compound	space group	system	theory	remark	result
As₁₆B₂Be₃Ga₈GeSi₂	P1	-	DFT-r2SCAN	-	formation energy -0.3 eV/atom
Ti (0001)/MgO (001) (rock salt structure) interface	-	-	r2SCAN+rVV10	-	spacing 2.18 Å
interface of Sn₀.₁₂₅Ge₀.₈₇₅ with Ge₀.₆₅₆₂₅Si₀.₃₄₃₇₅ (substrate: Si₀.₃₇₅Ge₀.₆₂₅(001))	-	-	HSE06 + SOC	-	electron barrier from the first layer into the second 0.00761 eV; hole barrier from the first layer into the second 0.608 eV; calculated second layer's gap 0.937 eV
film of NiTe₂ (0001) (P-3m1) on CdO (100) (Fm-3m)	-	-	r2SCAN+rVV10	-	shortest distance across 2.99 Å; interface dipole 0.0426 eV
Mg₂NiO₄	Cmmm	-	DFT-r2SCAN	-	calculated band gap 1.7 eV
CaSnO3/AgNbO3 on LaAl0.5Sc0.5O3(001)	-	-	a dielectric-dependent hybrid + SOC	this method failed a lab check: barrier for electrons	electron barrier from the first layer into the second -1.30 eV
film of Co₂MnSi (110) (Fm-3m) on SiC₂N₄ (110) (Pn-3m)	-	-	r2SCAN+rVV10	this method failed a lab check: work of separation	work of separation 0.416 J/m²
film of Ir (100) (Fm-3m) on MgS (100) (Fm-3m)	-	-	r2SCAN+rVV10	this method failed a lab check: work of separation	work of separation 1.67 J/m²
Pm-3m Mg3NF3(100) on P63/mmc InSe(0001)	-	-	r2SCAN+rVV10 with HSE06 band edges	-	valence offset (film less substrate) -0.383 eV; conduction offset (film less substrate) 3.98 eV
interface of Ge with Ge₀.₂₅Si₀.₇₅ (substrate: Ge(001))	-	-	HSE06 + SOC	-	electron barrier from the first layer into the second -0.575 eV; hole barrier from the first layer into the second 0.396 eV; calculated first layer's gap 0.716 eV; calculated second layer's gap 0.537 eV
BeO (10-10) (P6₃mc)/ZnCN₂ (100) (I-42d) interface	-	-	r2SCAN+rVV10 with HSE06 band edges	-	valence offset (film less substrate) -1.16 eV; conduction offset (film less substrate) 3.51 eV
ZnF₂ (101) (P4₂/mnm)/TiO₂ (100) (P4₂/mnm) interface	-	-	r2SCAN+rVV10 with HSE06 band edges	-	valence offset (film less substrate) -1.85 eV; conduction offset (film less substrate) 0.927 eV
KCl (100) (Fm-3m)/MgO (100) (Fm-3m) interface	-	-	r2SCAN+rVV10 with HSE06 band edges	-	valence offset (film less substrate) -1.42 eV; conduction offset (film less substrate) -1.52 eV
Ni(001) on MgWO4(010) (wolframite structure)	-	-	r2SCAN+rVV10	-	spacing 1.92 Å
Bi₂CuSc₄	P-4m2	partner: MgO(001)	DFT-r2SCAN	-	work of adhesion to MgO(001) by r2SCAN 0.65 J/m²
film of NaCl (100) (Fm-3m) on CaZrO₃ (010) (Pnma)	-	-	r2SCAN+rVV10	-	work of separation 1.11 J/m²; shortest distance across 2.34 Å; interface dipole -0.109 eV